Calculated properties

1. La4AsPCl4 (#12): r²SCAN+D3(BJ) mean distance from the Cl site to its 3 nearest neighbours 2.948 Å
2. Co2CuAl (#225), on the lattice of Rh2CuAl: revTPSS net moment 0.5 μB/atom
3. beta-tin, +1.6% biaxial strain in the (100) plane: optB88-vdW (remark: without LO-TO splitting) top optical phonon 125 cm-1; vs observed: unstrained Sn (β-Sn, I41/amd): highest zone-centre phonon 132.5 cm⁻¹ (Γ5 mode, neutron scattering)
4. Co2AlSi2 (#164), +1.5% biaxial strain in the (10-10) plane, other dimensions held: PET-OMat-S (machine-learned potential) (remark: without LO-TO splitting) top optical phonon 388 cm-1